Calculated properties

compound & symmetry & system & theory & remark & average electron effective mass [m₀] & experimental value \\
\hline
Tl2PdF3Br & Amm2 & - & MS0 & - & 0.88 & - \\
CsRb2Ag3As2 & R-3m & -3% isotropic strain within the (0001) plane & r²SCAN & - & 0.27 & - \\
PbH3F & Pnma & - & HSE06+D3 & - & 0.54 & - \\
SrSe & Pm-3m & cell parameters taken from BaSe & MS-B86bl & - & 0.43 & - \\
Cs2TlCl5 & I4mm & +1.5% uniaxial strain along [110], other dimensions held & r²SCAN & - & 0.72 & - \\
BiInS3 & R3m & cell parameters taken from BiInSe3 & rVV10 & - & 0.30 & - \\
Mg5BeNiO8 & Immm & - & r2SCAN+rVV10 & - & 0.94 & - \\
BiInSe3 & R3m & - & SCAN+rVV10 & doubtful & 0.18 & - \\
NaCl3 & R-3m & -0.5% uniaxial deformation along [1-100] & GGA-PBEsol & - & 0.72 & - \\
B2 CaO & - & at p = 4 GPa & GGA-PBEsol & - & 0.56 & CaO (phase not stated) at ambient pressure: electron mass 0.68 m_e (700 to 800 K, polaron, Hall mobility) \\
Sb4S3Se3 & - & 2D sheet, under an in-plane biaxial strain of +2% & SCAN & - & 0.20 & - \\
Ca2ScNbO6 & Fm-3m & - & MS-PBEl & - & 0.62 & - \\
C6H4N2Se & P2_1/c & - & LDA & doubtful & 2.73 & - \\
PbAu2SiS4 & I222 & - & GGA-PBEsol & doubtful: it relaxed to a cell whose proportions differ from the given one's by over 8% & 0.37 & - \\
C7H3F2As & P2_1/m & at p = 2 GPa & HSE06+D3 & - & 2.12 & - \\
C14H14PtO16 & P-1 & - & rVV10 & - & 1.83 & - \\
Mg5HgS4Se2 & P3m1 & -3% isotropic strain within the (11-20) plane & MGGAC & - & 0.32 & - \\
Na2AgP & Cmcm & - & GGA-PBEsol & doubtful & 0.25 & - \\
moissanite-6H (SiC) & - & - & r²SCAN & doubtful: the k-points may have missed a band edge, or a crossing of bands & 0.59 & electron mass 0.61 m_e (6H) \\
CsCdInCl6 & P312 & - & AM05 & - & 0.70 & - \\
half-Heusler TiNiGe & - & +2.4% axial strain along [111] at fixed cross-section & SCAN & - & 0.88 & - \\
RbAlI4O12 & C2 & - & r²SCAN & doubtful & 2.71 & - \\
CO2 & P42/mnm & at 2 GPa & rev-vdW-DF2 & - & 0.81 & - \\
C4H12F4O2Se2Sn2 & P-1 & - & vdW-DF3-opt1 & - & 1.55 & - \\